Computed values

compound, space group, case, theory, mean density of states in a window of roughly ±0.2 eV centred on EF [states/eV per atom]
tetragonal CePdAl₃, #107, "(100)-oriented surface, slab thickness = 10.6 Å", MS-PBEl, 1.513
monoclinic V₉Ir, #12, "(100)-oriented surface, slab thickness = 18.0 Å", HSEsol, 0.843
orthorhombic ScZr₂Bi, #63, "(110)-oriented surface, slab thickness = 8.3 Å", r2SCAN, 1.217
tetragonal CaPdPtGe₂, #119, "(100)-oriented surface, slab thickness = 8.6 Å", HSE06, 0.398
tetragonal TiNb₂, #139, "(100)-oriented surface, slab thickness = 11.4 Å", r2SCAN, 1.199
tetragonal LaRhNiP₂, #129, "(100)-oriented surface, slab thickness = 8.1 Å", r2SCAN, 0.417
rhombohedral LaAgAl₄Ge₂, #166, "(101̄0)-oriented surface, slab thickness = 4.9 Å", HISS, 0.477
tetragonal Ba₂Cu₃BiO₆, #123, "(101)-oriented surface, slab thickness = 7.3 Å", r2SCAN, 0.468
orthorhombic Mg₂Pd₅Al, #55, "(100)-oriented surface, slab thickness = 5.4 Å", PBEsol, 0.392
cubic TaMoNiAl, #216, "(110)-oriented surface, slab thickness = 4.3 Å", PBEsol, 0.730
tetragonal Nb₅Pd₂, #139, -, r2SCAN+SOC, 0.865
V5Al3, I-4m2, "(100) surface, 9.2 Å film", WC, 0.943